{"compound": "PbBi(001) surface", "space_group": "#225", "system": "12.8 Å slab", "method": "PET-OMAD-S (machine-learned potential)", "γ_surf [J/m²]": 0.2}
{"compound": "hafnium ditelluride", "space_group": "#164", "system": "two-dimensional structure, 1L", "method": "LDA", "E_vac − EF [eV]": 5.0}
{"compound": "ordered Ta0.5Nb0.5Se4(110) surface", "space_group": "#89", "system": "8.3 Å slab", "method": "LDA", "E_vac − EF [eV]": 4.2}
{"compound": "OsCoSb4", "space_group": "P2/m", "system": "(110) surface, 8.5 Å film", "method": "LDA", "mean distance to the closest neighbouring atom [Å]": 2.474, "extent of the slab's atomic coordinates along the surface normal [Å]": 6.560, "shortest interatomic distance [Å]": 2.440}
{"compound": "ordered PbS0.5Se0.5(11-20) surface", "space_group": "#166", "system": "4.3 Å slab", "method": "LDA", "E_vac − E_VBM [eV]": 5.1}
{"compound": "Li3GaAlInO6", "space_group": "#8", "method": "r2SCAN", "remark": "doubtful: it includes the strain energy of another functional's geometry", "ΔH_mix relative to Li3GaAl2O6 (C2/m) and Li3GaIn2O6 (C2/m) [meV atom⁻¹]": 23.32}
{"compound": "Hf2Zr2TiN5", "space_group": "C2/m", "method": "r2SCAN", "lattice parameter a [Å]": 10.56, "b lattice parameter [Å]": 3.186, "unit cell dimension c [Å]": 7.800}
{"compound": "argutite (germanium dioxide)", "system": "neutral V_O center, 24-atom simulation cell, O-rich chemical potentials", "method": "MACE-MPA-0 (machine-learned potential)", "defect formation energy [eV]": 4.5}
{"compound": "cubic Hf3N4", "space_group": "I-43d", "system": "neutral N interstitial, 28-atom cell, N-rich", "method": "PBE", "remark": "doubtful: it includes the strain energy of another functional's geometry", "defect formation energy [eV]": 4.3}
{"compound": "antimony", "space_group": "#12", "system": "Sn_Sb center, 6.25% Sn-doped, under -1% (10-10) epitaxial strain", "method": "PBE", "remark": "doubtful", "N(E) within ~0.4 eV of EF [states/eV per atom]": 0.248}
{"compound": "α-lead dioxide(100) surface", "space_group": "#60", "system": "10.1 Å slab", "method": "PBEsol", "E_vac − E_CBM [eV]": 7.5}
{"compound": "MnNiP", "space_group": "#189", "method": "AM05", "N(E) within ~0.4 eV of EF [states/eV per atom]": 0.663, "spin polarization near the Fermi level [%]": -47.20, "maximum site-projected spin moment [μ_B]": 2.232}
{"compound": "HfPt2Se3Te3", "space_group": "P3m1", "system": "Sn substituting for Hf, 1 in 4", "method": "optB88-vdW", "remark": "doubtful: the average over energy may be far from the value at the Fermi level itself, and can even change the other way", "N(E) within ~0.4 eV of EF [states/eV per atom]": 0.267}
{"compound": "distrontium cuprate(010) surface", "space_group": "#71", "system": "8.0 Å slab", "method": "PBE", "E_vac − E_VBM [eV]": 3.6}
{"compound": "chlorargyrite (silver chloride)", "system": "(001) surface plane, 21.8 Å slab", "method": "LDA", "E_vac − E_VBM [eV]": 5.7, "experimental value": "AgCl (Fm-3m): ionisation energy = 6 eV (photoemission threshold)"}
{"compound": "Ni6CuAu5", "space_group": "Pmm2", "method": "PBEsol", "volumetric mass density [g/cc]": 12.93, "mean distance to the closest neighbouring atom [Å]": 2.472, "lattice parameter a [Å]": 4.224, "b lattice parameter [Å]": 4.955, "unit cell dimension c [Å]": 8.594, "mean interatomic distance between gold and its 6 nearest neighbouring atoms [Å]": 2.529}